Ga$_{2}$Ca$_{3}$P$_{4}$ in C2/c; r2SCAN shifted to the HSE06 gap; long-wavelength refractive index 2.92; electronic contribution to the dielectric constant 8.52; optical constant n at 589 nm 3.32; long-wavelength birefringence 0.195; double refraction for 589 nm light 0.300; photon energy at which the direct absorption coefficient reaches 1 μm⁻¹ 2.36 eV